{"formula": "triclinic N3 Sr1 W1", "sg": "No. 1", "xc": "HSE06", "formation energy [eV/atom]": -0.63}
{"formula": "BaZn(CO3)2", "sg": "R3", "xc": "r2SCAN", "density [g/cm³]": 4.34, "energy above competing phases [meV/atom]": 25, "cohesive energy [eV/atom]": 5.57}